Calculated properties

* bare, unpassivated amorphous InGaZnO4, N atom (bonded to 2 C and In, and to Zn of the surface) of intact adsorbed In(NMe2)3, coverage 0.86 per nm²: r2SCAN+rVV10 (remark: one small patch, and a learned potential made the glass) shortest N-C bond distance 1.46 Å, distance from N to its farthest bonded C neighbor 1.47 Å, d(N–In) 2.24 Å, N–Zn bond length to the surface 2.03 Å, height relative to the topmost heavy atom of the surface before adsorption 0.4 Å
* parallel-stacked bilayer MoSe2 in AbA BcB registry, sites lettered from the bottom, anions in capitals, doped by two symmetric gates, carriers at 300 K, atoms held fixed: DFT (LDA) (remark: not checked against measurements; rough if the carriers fill a light pocket) Fermi energy minus valence-band-edge energy at a sheet hole density of 3×10¹³ cm⁻² -47 meV, Fermi energy minus valence-band-edge energy at a sheet hole density of 1×10¹³ cm⁻² 4 meV, Fermi energy minus valence-band-edge energy at a sheet hole density of 0.3×10¹³ cm⁻² 41 meV, height of the Fermi level above the bottom of the conduction band at 0.3×10¹³ electrons per square centimeter -68 meV, height of the Fermi level above the bottom of the conduction band at 1×10¹³ electrons per square centimeter -35 meV, height of the Fermi level above the bottom of the conduction band at 3×10¹³ electrons per square centimeter 0 meV
* CO precursor or reactant on an unpassivated monoclinic HfO2(001) surface, coverage 0.95 per nm², intact: rev-vdW-DF2//r2SCAN+rVV10 (remark: the surface is metastable, as it has a lower form; a bond of the surface opens) E_ad (negative values indicate attraction to the surface) -1.13 eV
* amorphous In-Zn oxide (In:Zn = 1:2), In atom (neighbours O at 2.07, 2.09, 2.18, 2.21 and 2.28 Å; nearest metal Zn at 3.08 Å; 5.03 Å from the defect) at an O vacancy (charge +1; the missing O was bonded to 3 In and 2 Zn; nearest metals Zn at 1.8 Å, In at 2.2 Å, In at 2.4 Å, Zn at 2.5 Å and In at 2.7 Å): HSE06 on r2SCAN geometries (remark: not checked against measurements; a learned potential made the glass; it may ionize in a larger cell; this method's Ga and In couplings were 30 to 70% too small in two measured radicals; the isotropic part lacks core polarization; this form is never the stable one in HSE06) isotropic hyperfine interaction with the indium-115 nucleus 40.0 MHz, smallest-magnitude eigenvalue of the In-115 hyperfine matrix 39.4 MHz, ¹¹⁵In hyperfine coupling tensor principal component (intermediate in magnitude) 39.6 MHz, ¹¹⁵In A-tensor principal value (largest by absolute value) 40.9 MHz